Q: What does r2SCAN give for the Σ9 [1-10] (771)/(-5-57) ATGB in fcc Rh (remark: not checked against measurements)?
A: The W_sep (work of separation) is 3.83 J/m².